Computed values

r2SCAN+rVV10 with the gap of HSE06, with independent particles predicts that Zn2Al2S5 (P21) has an Im(ñ) of the film at 193 nm of 1.38 and a thin-film refractive index (n) at λ = 193 nm of 3.15.

r2SCAN meta-GGA gives Ca9In3O2 (P-3m1) (remark: the magnetic order is undecided) a highest magnetic moment on any atom of 0.15 μB and a μ0M of 0.01 T.

HSE06 hybrid DFT predicts that ZnIn2SnO6 (Ibca) (temperature: 300) has a κL,c (300 K, BTE, HSE06) of 5.35 W m⁻¹ K⁻¹.

Meep, on r2SCAN with the gap of HSE06 gives chalcopyrite ZnSiAs2 a wire-grid extinction ratio (ER) at λ = 193 nm of 21.8 dB and a transmittance of the wire-grid polariser at a wavelength of 193 nm of 36 %.

r2SCAN meta-GGA gives Hf4SiN3 (P63/mmc) a G-modulus of 121 GPa and an elastic modulus (E) of 308 GPa.

AMSET without the carriers' screening of phonons (r2SCAN's bands fitted to HSE06's, with spin-orbit coupling) gives NaPH2 (C2/c) a polar optical phonon (POP) fraction of intrinsic hole scattering at 900 K of 97 %, a thermoelectric power factor (PF) anisotropy ratio, best/worst axis, with hole doping optimized for the best axis (AMSET, T = 900 K) of 5.2, a peak thermoelectric power factor (PF) for holes along the most favorable axis calculated with AMSET at 900 K of 10.5 μW/(cm K²), an AMSET electrical conductivity at 900 K for a hole concentration of 10¹⁹ cm⁻³ of 2 S/cm and a μh (p = 10¹⁹ cm⁻³, 900 K, AMSET) of 2 cm² V⁻¹ s⁻¹.

r2SCAN meta-GGA predicts that LaNi2Si (R-3m) has a G-modulus of 29 GPa and an elastic modulus (E) of 80 GPa.

HSEsol predicts that BaGa2SiSe6 (P1) has a theoretical Eg (direct) of 3.15 eV, a density of 5.00 g/cc and an E_hull (compound itself excluded from the hull) of 3 meV atom⁻¹. In experiments on BaGa2SiSe6 (trigonal, R3), the band gap is 2.88 eV and the density is 4.984 g/cm³ (X-ray density).

r2SCAN+rVV10 gives AgZn2GaSe4 (I-42m) a volume of 23.5 Å³/atom.

r2SCAN meta-GGA gives VCr (Pm-3m) a volume of 12.8 Å³/atom.

r2SCAN meta-GGA predicts that wurtz-stannite Ag2CdGeS4 has a highest piezoelectric coupling k² for thickness-longitudinal vibration of 2.2 %, a highest longitudinal piezoelectric charge constant of 9.0 pC/N, a maximum longitudinal piezoelectric constant e33 of 0.44 C/m2, a largest thin-film transverse piezoelectric coefficient e31,f of 0.47 C/m2, a g33,max of 99.7 mV m/N and a highest thin-film figure of merit for energy harvesting (e31,f²/ε) of 2.6 GPa.

r2SCAN meta-GGA predicts that CsCl-type ScCd has a G-modulus of 37 GPa and an elastic modulus (E) of 96 GPa.

r2SCAN meta-GGA gives Sr3GeO5 (I4cm) a density of 5.18 g/cc, an E_hull (compound itself excluded from the hull) of 24 meV atom⁻¹ and a cohesive energy per atom of 5.38 eV atom⁻¹.

G0W0@r2SCAN predicts that LiZr3Te6 (P-3m1) has a band narrowing at EF from r2SCAN to G0W0 of -7 %, an occupied bandwidth from G₀W₀ on top of r²SCAN of 5.71 eV and a G_0W_0(r²SCAN) QP spectral weight Z at the Fermi energy of 0.677.

r2SCAN meta-GGA gives FeCo7 (Fm-3m) a hyperbolic window width ΔE of 0.00 eV, a C* (CIE L*C*h) of 8, a CIELAB lightness of 83, a CIELAB a* of -1, a b* (yellowness/blueness) of 8 and a minimum principal-axis plasma energy ħω_p,min of 7.07 eV.

r2SCAN meta-GGA predicts that ScTiN2 (C2/m) has a G-modulus of 190 GPa and an elastic modulus (E) of 456 GPa.

phonons at Γ and the response to a field (r2SCAN) predicts that Na2MgSiO4 (Pc) has a static permittivity entered in the AMSET transport calculation of 5.3 and a ħω_po of 63 meV.

AMSET (on r2SCAN's bands) gives CdBeSe2 (Pna21) an electron mobility (μe) in the PD of 208.0 cm² V⁻¹ s⁻¹ and a μp in the photodiode of 26.3 cm² V⁻¹ s⁻¹.

r2SCAN meta-GGA predicts that YCuOSe (P4/nmm) has a volume of 16.4 Å³/atom.

r2SCAN meta-GGA gives ThCu4Au (F-43m) a magnetization M of 0.00 μB/atom.

r2SCAN meta-GGA predicts that CoRu3 (P63/mmc) has a compression modulus of 289 GPa.

r2SCAN meta-GGA predicts that the (100) surface of MgAl (P4/mmm) has a surface formation energy of 0.87 J m⁻².

r2SCAN meta-GGA predicts that UNiGe (Pnma) has a volume of 17.9 Å³/atom.

r2SCAN meta-GGA gives InSb2Te4 (R-3m) a formation enthalpy of -0.19 eV atom⁻¹.

r2SCAN meta-GGA gives Li6UO6 (R-3m) a G-modulus of 42 GPa and an elastic modulus (E) of 108 GPa.

r2SCAN meta-GGA gives the (2-1-12) face of BaSiTeO6 (P312) an E_vac − E_VBM of 6.36 eV.

r2SCAN meta-GGA predicts that AgGa3As2Se2 (P-4m2) has a magnetization M of 0.00 μB/atom.

r2SCAN meta-GGA predicts that Y2BeO4 (Pnma) has a highest directional κL at room temperature (r2SCAN) of 5.78 W m⁻¹ K⁻¹.

r2SCAN, for the best-conducting or the mean polarisation predicts that Nd3NiTe (P21/m) (remark: above a zero of ε1 at 3.17 eV that is too damped to count) has a lowest plasmon energy ħω_p (highest-conductivity or averaged polarization) of 13.32 eV.

r2SCAN meta-GGA predicts that cubic RhSi (P213) has a density of 8.47 g/cc, an E_hull (compound itself excluded from the hull) of 41 meV atom⁻¹, a cohesive energy per atom of 5.85 eV atom⁻¹ and an electronic DOS g(EF) of 0.12 per eV per atom. Experiment gives it a density of 8.5 g/cm³ (B20, X-ray density).

r2SCAN+U with the gap of HSE06, with independent particles predicts that TiVO4 (Amm2) has an Im(ñ) of the film at 248 nm of 1.15 and a thin-film refractive index (n) at λ = 248 nm of 3.16.

r2SCAN meta-GGA gives AgAlS2 (P3m1) a density of 4.50 g/cc, an E_hull (compound itself excluded from the hull) of 74 meV atom⁻¹ and a cohesive energy per atom of 3.93 eV atom⁻¹. When AgAlS2 (chalcopyrite, I-42d) is measured, the density is 3.94 g/cm³.